DFT results

Calculations on ZrWO₄ [I4₁/amd] with r2SCAN+U yield an electrons per atom (filled shells, Zr 4d) of 1.6, a band centre from the valence band top (filled shells, Zr 4d) of -4.94 eV, an electrons per atom (filled shells, W 5d) of 3.5, a band centre from the valence band top (filled shells, W 5d) of -3.47 eV, an electrons per atom (filled shells, O 2p) of 4.9 and a band centre from the valence band top (filled shells, O 2p) of -4.05 eV.
Calculations on C14H17N5 [P-1] with r2SCAN+rVV10 yield an electrons per atom (filled shells, C 2p) of 2.8, a band centre from the valence band top (filled shells, C 2p) of -5.62 eV, an electrons per atom (filled shells, H 1s) of 0.6, a band centre from the valence band top (filled shells, H 1s) of -6.12 eV, an electrons per atom (filled shells, N 2p) of 3.6 and a band centre from the valence band top (filled shells, N 2p) of -4.88 eV.